sigma-9 (114)[1-10] symmetric tilt grain boundary in bcc Mo containing Cr, solute concentration at the boundary of 1 atom/0.84 nm² by r²SCAN (remark: only its sign was checked against measurements) → effect of solute on work of separation, per solute atom, Rice-Wang (positive = cohesion-enhancing, negative = embrittling), ground-state solute site on either fracture surface -0.03 eV, change in work of separation per unit area (solute at its most stable site on either fracture surface) -0.01 J/m^2
Ru substituting for Al at the coincidence interface of Al-terminated θ-CuAl2(001) with Ti(0001), areal solute density 1/1.08 nm⁻², commensurate 3:15 surface cells, θ = 15°, ε(Ti) = 0.1%, -3.6% by RPBE (remark: the same calculation in r2SCAN missed its lab check; an idealized interface, with no sites tried inside the Ti; the partner has distorted; the interface was relaxed in a higher electronic state; the conductor would break within itself first; the fracture surfaces are metastable) → change in ideal work of separation per segregant atom, Rice-Wang thermodynamic model, segregant on the CuAl2 fracture surface (negative if embrittling) 0.73 eV
Ru in place of Al at the NiAl(110)/Ta(110) (bcc) coincidence interface, areal solute density 1/0.70 nm⁻², commensurate 2:3 surface cells, θ = 0°, ε(Ta) = 0.1%, 0.1% by r²SCAN (remark: this method missed its lab check; an idealized interface, with no sites tried inside the Ta; the conductor would break within itself first) → Rice-Wang change in work of separation per solute atom, solute on the Ta fracture surface (negative if embrittling) 1.35 eV, W_sep(segregated) − W_sep(clean), solute on the Ta free surface 0.31 J/m^2
Ta substituting for Al at the Σ5 (310)[001] symmetric tilt grain boundary in CsCl-type IrAl, one solute atom per 0.85 nm² by RPBE (remark: not checked against measurements) → effect of solute on work of separation, per solute atom, Rice-Wang (positive = cohesion-enhancing, negative = embrittling), ground-state solute site on either fracture surface -0.03 eV
Ru substituting for Cu at the coincidence interface of Al-terminated θ-CuAl2(001) with Ta-terminated WC-type TaN(0001), one solute atom per 1.08 nm², matched at 3:15 surface cells, rotated by 15°, TaN strained by 0.1% and -3.7% by RPBE (remark: the same calculation in r2SCAN missed its lab check; an idealized interface, with no sites tried inside the TaN; the conductor would break within itself first; the fracture surfaces are metastable) → change in ideal work of separation per segregant atom, Rice-Wang thermodynamic model, segregant on the CuAl2 fracture surface (negative if embrittling) -0.09 eV
Ge at the coincidence interface of Cu(111) with N-terminated WC-type TaN(0001), one solute atom per 0.66 nm², matched at 4:3 surface cells, rotated by 30°, TaN strained by -0.6% and -0.6% by RPBE (remark: the same calculation in r2SCAN missed its lab check; an idealized interface, with no sites tried inside the TaN; the fracture surfaces are metastable) → Rice-Wang change in work of separation per solute atom, solute on the Cu fracture surface (negative if embrittling) -0.56 eV
sigma-9 (114)[1-10] symmetric tilt grain boundary in bcc W containing Al, solute concentration at the boundary of 1 atom/0.85 nm² by RPBE (remark: only its sign in r2SCAN was checked against measurements) → effect of solute on work of separation, per solute atom, Rice-Wang (positive = cohesion-enhancing, negative = embrittling), ground-state solute site on either fracture surface -1.24 eV
Pt impurity at the (10-11) symmetric tilt boundary with [1-210] tilt axis in hexagonal close-packed Ru, solute concentration at the boundary of 1 atom/0.66 nm² by r²SCAN (remark: only its sign was checked against measurements) → effect of solute on work of separation, per solute atom, Rice-Wang (positive = cohesion-enhancing, negative = embrittling), ground-state solute site on either fracture surface -0.78 eV, change in work of separation per unit area (solute at its most stable site on either fracture surface) -0.19 J/m^2
Mg at the Mo(110)/TiN(111) coincidence interface with N-terminated TiN, A = 0.98 nm² per solute, coincidence lattice of 14:13 surface meshes, azimuthal rotation 0.8°, TiN strained by 0.2% and -2.7% by PBEsol (remark: the same calculation in r2SCAN missed its lab check; an idealized interface, with no sites tried inside the TiN; the fracture surfaces are metastable) → change in ideal work of separation per segregant atom, Rice-Wang thermodynamic model, segregant on the TiN fracture surface (negative if embrittling) -3.14 eV
N segregated to the coincidence interface between Cu(111) and Ti(0001), areal solute density 1/0.66 nm⁻², commensurate 4:3 surface cells, θ = 30°, ε(Ti) = -0.6%, -0.6% by RPBE (remark: the same calculation in r2SCAN missed its lab check; an idealized interface, with no sites tried inside the Ti; a lower, rearranged form isn't counted; the conductor would break within itself first) → Rice-Wang change in work of separation per solute atom, solute on the Ti fracture surface (negative if embrittling) -0.93 eV
Ta at the Rh(111)/N-terminated wurtzite AlN(000-1) coincidence interface, A = 0.75 nm² per solute, coincidence lattice of 4:3 surface meshes, azimuthal rotation 30°, AlN strained by -0.1% and -0.1% by RPBE (remark: the same calculation in r2SCAN missed its lab check; an idealized interface, with no sites tried inside the AlN; includes a transfer of charge that parted faces wouldn't have) → change in ideal work of separation per segregant atom, Rice-Wang thermodynamic model, segregant on the AlN fracture surface (negative if embrittling) -1.25 eV
S occupying Ir sites at the coincidence-lattice interface of IrAl(110) against Ta-terminated TaN(0001) (WC structure), A = 1.14 nm² per solute, coincidence lattice of 9:16 surface meshes, azimuthal rotation 5.9°, TaN strained by -0.4% and -4.2% by PBEsol (remark: the same calculation in r2SCAN missed its lab check; an idealized interface, with no sites tried inside the TaN; the conductor would break within itself first) → change in ideal work of separation per segregant atom, Rice-Wang thermodynamic model, segregant on the TaN fracture surface (negative if embrittling) -3.37 eV
N-doped Σ19(331)[1-10] symmetric tilt GB of fcc Cu, solute concentration at the boundary of 1 atom/1.11 nm² by r²SCAN (remark: only its sign was checked against measurements) → effect of solute on work of separation, per solute atom, Rice-Wang (positive = cohesion-enhancing, negative = embrittling), ground-state solute site on either fracture surface -0.39 eV, change in work of separation per unit area (solute at its most stable site on either fracture surface) -0.06 J/m^2
interstitial O at the coincidence interface of Si-terminated NiSi2(111) with O-terminated α-quartz SiO2(0001), one solute atom per 0.88 nm², matched at 7:4 surface cells, rotated by 19.1°, SiO2 strained by 2.4% and 2.4% by r²SCAN (remark: this method missed its lab check; an idealized interface, with no sites tried inside the SiO2; the partner has distorted; may depend strongly on the coverage; the conductor would break within itself first; the bare oxygen-rich face may have a lower form) → change in ideal work of separation per segregant atom, Rice-Wang thermodynamic model, segregant on the NiSi2 fracture surface (negative if embrittling) 0.99 eV, change in work of separation per unit area, solute on the NiSi2 fracture surface 0.18 J/m^2
Mo substituting for Al at the coincidence interface of Al3Sc(111) with Ru(0001), one solute atom per 0.87 nm², matched at 3:13 surface cells, rotated by 16.1°, Ru strained by 2.7% and 2.7% by RPBE (remark: the same calculation in r2SCAN missed its lab check; an idealized interface, with no sites tried inside the Ru; the conductor would break within itself first) → change in ideal work of separation per segregant atom, Rice-Wang thermodynamic model, segregant on the Al3Sc fracture surface (negative if embrittling) 0.32 eV
Sb in place of Si at the coincidence heterointerface of tetragonal MoSi2(110) and pure Ru(0001), areal solute density 1/1.24 nm⁻², commensurate 7:19 surface cells, θ = 4.2°, ε(Ru) = 1.6%, 1.3% by r²SCAN (remark: this method missed its lab check; an idealized interface, with no sites tried inside the Ru; the conductor would break within itself first) → Rice-Wang change in work of separation per solute atom, solute on the Ru fracture surface (negative if embrittling) -2.58 eV, W_sep(segregated) − W_sep(clean), solute on the Ru free surface -0.33 J/m^2
C54 TiSi2(001)/bcc Ta(110) coincidence interface with W at a substitutional Ti site, interfacial solute concentration 1 atom per 1.18 nm², surface meshes matched 6:15, azimuthal rotation 10.7°, epitaxial strains in Ta of 1.6% and 0.2%, Miller indices for a < b < c by RPBE (remark: the same calculation in r2SCAN missed its lab check; an idealized interface, with no sites tried inside the Ta; the conductor would break within itself first) → change in ideal work of separation per segregant atom, Rice-Wang thermodynamic model, segregant on the TiSi2 fracture surface (negative if embrittling) 0.15 eV
Ru substituting for Si at the coincidence interface of tetragonal WSi2(110) with Ti-terminated TiN(111), one solute atom per 0.71 nm², matched at 4:9 surface cells, rotated by 0.2°, TiN strained by 1.2% and 0.4% by r²SCAN (remark: this method missed its lab check; an idealized interface, with no sites tried inside the TiN; the conductor would break within itself first) → change in ideal work of separation per segregant atom, Rice-Wang thermodynamic model, segregant on the WSi2 fracture surface (negative if embrittling) -1.00 eV, change in work of separation per unit area, solute on the WSi2 fracture surface -0.23 J/m^2
Si on the Ta site at the (11-21) twin boundary in WC-type TaN, solute concentration at the boundary of 1 atom/0.66 nm² by RPBE (remark: not checked against measurements) → effect of solute on work of separation, per solute atom, Rice-Wang (positive = cohesion-enhancing, negative = embrittling), ground-state solute site on either fracture surface -2.46 eV
Re at the Mo(110)/N-terminated wurtzite AlN(000-1) coincidence interface, A = 0.84 nm² per solute, coincidence lattice of 6:5 surface meshes, azimuthal rotation 19.5°, AlN strained by 1.4% and -0.6% by RPBE (remark: the same calculation in r2SCAN missed its lab check; an idealized interface, with no sites tried inside the AlN; includes a transfer of charge that parted faces wouldn't have) → change in ideal work of separation per segregant atom, Rice-Wang thermodynamic model, segregant on the AlN fracture surface (negative if embrittling) -0.62 eV
Al segregated to the coincidence interface between Cu(111) and W(110), areal solute density 1/1.11 nm⁻², commensurate 10:8 surface cells, θ = 5.3°, ε(W) = -0.3%, -2.3% by PBEsol (remark: the same calculation in r2SCAN missed its lab check; an idealized interface, with no sites tried inside the W; the conductor would break within itself first) → Rice-Wang change in work of separation per solute atom, solute on the Cu fracture surface (negative if embrittling) -0.05 eV
TiSi2 (Strukturbericht C54), (101) twin boundary, Ru on Si site, one solute per 0.80 nm² of boundary, lattice parameters ordered a < b < c by RPBE (remark: not checked against measurements) → ΔW_sep per solute atom (Rice-Wang), as-cleaved solute site, negative for embrittlement -0.58 eV
Ar segregant at the coincidence interface between Cu(111) and β-Si3N4(0001), A = 0.50 nm² per solute, coincidence lattice of 9:1 surface meshes, azimuthal rotation 0°, Si3N4 strained by -0.3% and -0.3% by r²SCAN (remark: this method missed its lab check; an idealized interface, with no sites tried inside the Si3N4; the conductor would break within itself first; the fracture surfaces are metastable; includes a transfer of charge that parted faces wouldn't have) → change in ideal work of separation per segregant atom, Rice-Wang thermodynamic model, segregant on the Si3N4 fracture surface (negative if embrittling) -3.79 eV, change in work of separation per unit area, solute on the Si3N4 fracture surface -1.22 J/m^2
Ru substituting for Si at the (211) twin boundary in C11b MoSi2, one solute atom per 0.85 nm² by r²SCAN (remark: not checked against measurements; may not be fully relaxed) → ΔW_sep per solute atom (Rice-Wang), as-cleaved solute site, negative for embrittlement 1.12 eV, change in work of separation per area, solute retained at the site exposed by cleavage 0.21 J/m^2, FS segregation energy of the solute from a substitutional site in bulk MoSi2, solute remaining at the site exposed by cleavage (negative = bound) -1.70 eV